4H-BaMnO3 (space group P63/mmc, #194), neutral barium-site vacancy (site 1 of 2), 40-atom supercell; BLYP (remark: not the ground state); theoretical energy gap between occupied and unoccupied states: 0.000 eV
hexagonal MoN (space group P63/mmc, #194), oxygen at the nitrogen position, substituted fraction x = 1/16; PBE; substitutional energy: -0.5 eV
Si2CGe (space group Pmn21), (100) surface, 3.4 Å film; LDA; electron affinity χ: 4.3 eV
orthorhombic TiGeSi (space group Imm2, #44); r2SCAN; unit-cell parameter a: 3.026 Å; lattice parameter b: 3.475 Å; unit-cell edge length c: 8.552 Å
triclinic In3Al2AsP4 (space group P1, #1); HSEsol; theoretical largest spacing between adjacent energy levels near the Fermi level: 1.823 eV; theoretical energy gap between occupied and unoccupied states: 1.823 eV
BiCuSeO (space group P4/nmm), As substituting for Se, 1 in 8; MACE-MPA-0 (machine-learned potential); substitutional energy: 0.8 eV
layered LiMoO2 (11-20) surface (space group R-3m, #166), film thickness 6.9 Å; PBEsol; surface energy: 1.9 J m⁻²
zincblende GaP (space group F-43m, #216), tellurium at the phosphorus position, substituted fraction x = 1/16; PBEsol; substitutional energy: 1.5 eV
rhombohedral HfNbC2 (11-20) surface (space group R-3m, #166), film thickness 8.0 Å; PBEsol; work function Φ: 3.7 eV
Mg3Zn2O5 (space group I4/mmm); PBEsol; unit-cell parameter a: 2.999 Å; unit-cell edge length c: 21.15 Å; density: 4.951 g/cm^3; mean nearest-neighbor separation: 2.109 Å; minimum atomic pair distance r_min: 2.099 Å
pseudobrookite-type MgTi2O5 (001) surface, film thickness 10.1 Å; PBE; electron affinity χ: 3.9 eV
trigonal FeCo2 (space group P-3m1, #164); PBEsol (remark: doubtful); D(E) averaged from about 0.2 eV below to about 0.2 eV above EF: 0.997 states/eV per atom; spin polarisation of the electronic states near the Fermi level: -56.87 %